DFT results

At the PET-OMat-S (machine-learned potential) level, RbCuCl2 (P4/nmm, tetragonal) shows an average volume per atom of 26 Å^3/atom.
At the r2SCAN level, RhPt2Sn (P4/mmm) shows an a-axis length of 3.950 Å, a cell parameter along the c axis of 4.061 Å, a density of 16.03 g/cm³, an average nearest-neighbor distance of 2.793 Å, a min. Pt–1NN distance of 2.793 Å and a longest Pt bond length in the first coordination shell of 2.833 Å.
According to r2SCAN+D3(BJ), Zn4SeS3F4 (P1, triclinic) has an average volume per atom of 19 Å^3/atom.
At the optB88-vdW level, Rb3LaBr6 (C2/m, monoclinic) (in the Rb3LaCl6 lattice) shows a computed band gap of 4.4 eV.
At the r2SCAN level, InAl5P4As2 (P3m1, trigonal) (remark: without LO-TO splitting) shows an ω_max(Γ) of 469 cm⁻¹.
At the SCAN+rVV10 level, CdPbPAs (I2_12_12_1, orthorhombic) shows a formation energy from the elements of 0.0 eV per atom.
At the LAK level, ordered GaAs0.25Sb0.75 (Amm2, orthorhombic) (remark: doubtful: it includes the strain energy of another functional's geometry) shows a formation energy from the elements of -0.3 eV per atom.
According to TPSS, CdAlAsSe (R3m) has a computed lowest direct band-gap energy E_dir of 1.202 eV.